DFT results

1. ordered PbSnSe₀.₅S₁.₅ in Fmm2, No. 42: PET-OMAD-S (machine-learned potential) (remark: doubtful: the cell and its end members may not have kept one structure) enthalpy of mixing ΔH_mix from the Pmm2 end members PbSnS₂ and PbSnSe₂ 2.280 meV atom⁻¹
2. PbSnSeS in C2: HSE (remark: doubtful: it includes the strain energy of another functional's geometry) enthalpy of mixing ΔH_mix from the Pmm2 end members PbSnS₂ and PbSnSe₂ 4.441 meV atom⁻¹